Simulation summary

MoSn3S4Te4 [Cm], selenium at the tellurium position (4-fold site), 1 in 8
functional: r2SCAN+SOC
remark: doubtful: the cells may differ in a second way, such as a distortion that only some of them made, so their differences needn't come from the stated change
DOS near E_F (about ±0.4 eV): 0.381 states/eV per atom

Mg3Ni4P4 [C2/m], aluminum at the nickel position, 1 in 12
functional: BEEF-vdW
DOS near E_F (about ±0.4 eV): 0.403 states/eV per atom

Hf3Ir5B2 [P4/mbm]
functional: r2SCAN meta-GGA
DOS near E_F (about ±0.4 eV): 0.271 states/eV per atom

TiNbGe [P4/nmm]
functional: r2SCAN+rVV10
DOS near E_F (about ±0.4 eV): 0.642 states/eV per atom

Co2Al5 [P6_3/mmc], tin at the cobalt position (12-fold site), 1 in 8
functional: HSEsol
DOS near E_F (about ±0.4 eV): 0.282 states/eV per atom

W3Ni2N [P4_132]
functional: r2SCAN meta-GGA
DOS near E_F (about ±0.4 eV): 0.550 states/eV per atom

Fe3Co4 [I4/mmm], neutral carbon interstitial, 35-atom cell
functional: MS-B86bl
DOS near E_F (about ±0.4 eV): 0.508 states/eV per atom
degree of spin polarisation around E_F: -39.10 %
total magnetic moment per cell: 76.48 μ_B
largest local spin magnetic moment μ_spin: 2.906 μ_B

Pd12Au3Bi [P4/mmm]
functional: DFT (PBEsol)
DOS near E_F (about ±0.4 eV): 1.113 states/eV per atom

Co3Se4 (tricobalt tetraselenide) [C2/m]
functional: rev-vdW-DF2
DOS near E_F (about ±0.4 eV): 0.746 states/eV per atom
degree of spin polarisation around E_F: -20.61 %
largest local spin magnetic moment μ_spin: 1.152 μ_B

HfZr2Ti5N4 [Pmm2]
functional: r2SCAN+SOC
DOS near E_F (about ±0.4 eV): 0.484 states/eV per atom

PdMoP2 [P6_3/mmc]
functional: MS0
DOS near E_F (about ±0.4 eV): 0.299 states/eV per atom

Ca2Rh3Ni [R-3m]
functional: DFT-LDA
DOS near E_F (about ±0.4 eV): 0.964 states/eV per atom